With r2SCAN, we obtain for neutral Se on the Hg site in trigonal HgZn2Se2Te [P3m1, No. 156] (24-atom supercell, referenced to the pure elements) an energy of formation of 1.91 eV. Calculations on a (001)-oriented monoclinic KScTi2O6 surface [C2/c, No. 15] (5.9 Å thick film) with HSE06 yield a calculated minimum direct band gap of 5.281 eV. Calculations on hexagonal SrAu3Ag2 [P6/mmm, No. 191] with rev-vdW-DF2 yield a N(E) within ~0.4 eV of E_F of 0.387 states/eV per atom. With LDA, we obtain for a Sr-for-Cd substitution in rock-salt cadmium(II) sulfide [Fm-3m, No. 225] (1 of 16 replaced) (remark: doubtful: it includes the strain energy of another functional's geometry) a substitutional energy of -3.19 eV. With PET-OMAD-S (machine-learned potential), we obtain for rhombohedral Rb2KCu3As2 [R-3m, No. 166] an atomic volume of 25.8 A^3/atom. Calculations on Fe4Sb4SeS3 [P1] with MS-PBEl (remark: doubtful: it includes the strain energy of another functional's geometry) yield an enthalpy of formation of -0.28 eV/atom. Calculations on tetragonal TaCuGe2 [P4/nmm, No. 129] with PBEsol yield a N(E) within ~0.4 eV of E_F of 0.263 states/eV per atom. Calculations on monoclinic Sr2Ag2ZrSe2S3 [C2/m, No. 12] with HSE06 yield an average distance between S and its 2 nearest neighbours of 2.581 Å and an average distance between Se and its 2 nearest neighbours of 2.647 Å. Calculations on a (110)-oriented cubic mercury difluoride surface [Fm-3m, No. 225] (3.9 Å thick film) with HSE06 yield a calculated minimum direct band gap of 3.282 eV. With optB88-vdW, we obtain for a (11-20)-oriented rhombohedral CdSn2As2 surface [R-3m, No. 166] (8.1 Å thick film) a calculated energy gap of 0.00 eV. With LDA, we obtain for a Te-for-Bi substitution in orthorhombic Cs2AuBi [Cmcm, No. 63] (1 of 8 replaced) (remark: doubtful: it includes the strain energy of another functional's geometry) a substitutional energy of -0.41 eV. Calculations on hexagonal Co6BSiGe [P-6, No. 174] with LDA yield a net magnetic moment μ of 0.40 μ_B/atom. Calculations on the (100) surface of TiTa2Nb2 [C2/m] (20.0 Å film) with LDA yield an E_vac − E_F of 3.65 eV. Calculations on a Pb-for-Ag substitution in rhombohedral YAgAl4Ge2 [R-3m, No. 166] (1 of 4 replaced) with LDA (remark: doubtful: it includes the strain energy of another functional's geometry) yield a substitutional energy of 2.35 eV. With SOGGA, we obtain for a (110)-oriented tetragonal ordered ZnSe0.5Te0.5 surface [I-42d, No. 122] (14.5 Å thick film) an ionisation energy of 5.33 eV. With SevenNet-0 (machine-learned potential), we obtain for the neutral Fe vacancy (site 2 of 3) in rhombohedral Hf2ZrFe9 [R-3m, No. 166] (36-atom supercell, referenced to the pure elements) an energy of formation of 1.35 eV. Calculations on trigonal HfZrN [P3m1, No. 156] with PBEsol yield a N(E) within ~0.4 eV of E_F of 0.747 states/eV per atom. Calculations on tetragonal ordered CdS0.2Se0.8 [I-4, No. 82] with Stillinger-Weber (force field) yield a G_Hill of 33.05 GPa, a VRH-averaged elastic modulus E of 82.60 GPa, an elastic tensor component C11 of 94.94 GPa, an elastic tensor component C12 of 33.01 GPa, an elastic tensor component C13 of 36.89 GPa and an elastic tensor component C33 of 91.17 GPa. Calculations on a W-for-Nb substitution (next to 8 Nb) in tetragonal Nb3Rh [P4/mmm, No. 123] (1 of 24 replaced) with vdW-DF3-opt1 yield a N(E) within ~0.4 eV of E_F of 0.919 states/eV per atom. With HSEsol, we obtain for a (010)-oriented monoclinic FrAsH surface [C2/m, No. 12] (8.6 Å thick film) an ionisation energy of 2.77 eV. With r2SCAN, we obtain for the neutral Pd vacancy (site 3 of 5) in tetragonal RhPd12Ag3 [P4/mmm, No. 123] (32-atom supercell) an average outward relaxation of the first-neighbor shell around the defect of -0.017 Å and a displacement d_max of the most displaced host atom of 0.032 Å. With TM, we obtain for monoclinic Cu2HfS2Se [C2/m, No. 12] (remark: doubtful: it includes the strain energy of another functional's geometry) an enthalpy of formation of -0.82 eV/atom. With r2SCAN, we obtain for a sheet of CaPb2O2Cl2 an ionisation energy of 6.39 eV. Calculations on Au4Ag3Sn2 [C2/m] with r2SCAN+D3(BJ) yield a N(E) within ~0.2 eV of E_F of 0.233 states/eV per atom.